Calculated properties

According to r²SCAN, LaRhPtSn2 intermetallic (space group P4/nmm) has a DOS at E_F of 0.46 per eV per atom. At the r²SCAN level, Na3Tl5 intermetallic (space group I4/mmm) shows a DOS at E_F of 0.45 per eV per atom. According to r²SCAN, Ta2NbRh3 intermetallic (space group Pmma) has a DOS at E_F of 0.77 per eV per atom. At the r2SCAN+rVV10 level, Sr2MgAg3Bi4 (space group P-4m2) shows a DOS at E_F of 0.13 per eV per atom.